Computed values

[PBEsol] AsClNbO5Rb [P4/nmm], (100) face, 10.0 Å slab: surface energy per unit area = 0.5 J m-2
[PBEsol] Au3Ga2Pd3 [P-62m], (10-10) face, 12.2 Å slab: surface energy per unit area = 1.4 J m-2
[PBEsol] YCu4Zn2 [I4/mmm], (101) surface, 7.8 Å film: surface energy per unit area = 1.7 J m-2
[WC] HgGeSe [P3m1], (11-20) surface, 7.9 Å film (remark: doubtful: it includes the strain energy of another functional's geometry): surface energy per unit area = 0.3 J m-2